[HSE06 hybrid DFT] Co4CuSe8 (cobalt copper selenide) (F-43m), (001) face, film thickness 9.8 Å (remark: doubtful: it includes the strain energy of another functional's geometry): E_surf = 0.54 J m-2
[r2SCAN meta-GGA] Hf3Nb4C2N5 (P1), P_N (site 3 of 5), substitution level 1/10 (remark: doubtful: two programs disagree under PBEsol): substitution energy E_sub = 3.22 eV
[DFT (PBEsol)] Y5S6 (yttrium sulfide) (C2/m): volume = 22.0 Å³/atom
[DFT (PBEsol)] (100)-oriented Cs2MoOBr5 surface (I4mm), film thickness 11.2 Å: magnetic moment = 0.11 μ_B/atom
[rMS-RPBEl] (11-20)-oriented Hf4C2SiGe surface (P-6m2), film thickness 8.1 Å: work function = 3.16 eV
[PET-OMat-S (machine-learned potential)] Ru2Ni6Si3Ge (Pm): transverse acoustic velocity vT in polycrystalline form = 2.823 km/s, Debye temperature from elastic wave velocities = 413.4 K
[PET-MAD-S 1.6 (machine-learned potential)] intermetallic Au3Ag2Sn3 (P63/mcm) (remark: without LO-TO splitting): highest phonon wavenumber at q = 0 (without LO–TO splitting) = 149 cm-1
[DFT-LDA] RbKGe2H6 (Pm): directionally averaged hole effective mass (harmonic mean) = 1.730 m_0
[TM] SrZrSbAsO8 (Cm): enthalpy of formation = -2.19 eV per atom
[HSE06 hybrid DFT] SrMgPd, (100) film, about 8 Å thick: density of states within about 0.2 eV of the Fermi energy = 0.353 states/eV per atom
[DFT (PBEsol)] WSi (tungsten silicide), (101) thin film, approx. thickness 11 Å, C instead of the outermost Si: work function = 5.00 eV
[rev-vdW-DF2] SnGe4Te5 (Cm) (remark: doubtful: it includes the strain energy of another functional's geometry): enthalpy of formation = -0.14 eV per atom
[HISS] Pt5InGe (platinum indium germanide) (P4/mmm), neutral V_Pt (12-fold site), periodic cell with 28 atoms: density of states within about 0.4 eV of the Fermi energy = 0.279 states/eV per atom
[DFT (PBEsol)] CrTi3C2N2 (P4mm), neutral V_C (next to 1 Cr and 5 Ti), 32-site supercell, all Δμ = 0 relative to the elemental phases: formation energy E_f = 0.94 eV
[TPSSh] ScAg2ZnF7 (scandium silver zinc fluoride) (Imm2): theoretical largest energy gap near the Fermi level = 3.134 eV, theoretical energy gap between occupied and unoccupied states = 3.134 eV
[HSE06 hybrid DFT] indium(III) telluride (In2Te3) (I41md): theoretical largest energy gap near the Fermi level = 2.045 eV, theoretical energy gap between occupied and unoccupied states = 2.045 eV; vs experimental value: In2Te3 (α, F-43m): band gap 1.1 eV (298 K)